Simulation summary

formula; functional; remark; electron Schottky barrier [eV]; hole Schottky barrier [eV]
P63/mmc Co(0001) on P63mc GaN(0001)A; r²SCAN+rVV10 with HSE06 band edges; this method failed a lab check: a barrier's change between two metals on one substrate; 1.42; 1.78
tetragonal ZnF2(100) contacted by cubic HfRu(110); r²SCAN+rVV10 with HSE06 band edges; this method failed a lab check: a barrier's change between two metals on one substrate; 1.10; 5.05
cubic Ge(111) contacted by cubic LaPb3(111); r²SCAN+rVV10 with HSE06 band edges; this method failed a lab check: a barrier's change between two metals on one substrate; 0.541; 0.130
monoclinic Ga2O3(100) contacted by tetragonal Sn(100); r²SCAN+rVV10 with HSE06 band edges; this method failed a lab check: a barrier's change between two metals on one substrate; 0.151; 4.02
I4/mcm Ta2B(001) on F-43m AlAs(100); r²SCAN+rVV10 with HSE06 band edges; this method failed a lab check: a barrier's change between two metals on one substrate; 1.08; 0.900
SiGe(100) covered by In; r²SCAN with HSE06 band edges; -; 0.786; 0.248
Fd-3m YNi2(111) on Fm-3m LiCl(100), fit 2; r²SCAN+rVV10 with HSE06 band edges; this method failed a lab check: a barrier's change between two metals on one substrate; 2.58; 5.31
Cd(0001)/ML SnSe junction; r²SCAN+rVV10 with HSE06 band edges; this method failed a lab check: a barrier's change between two contacts, against spectra; 0.566; 0.979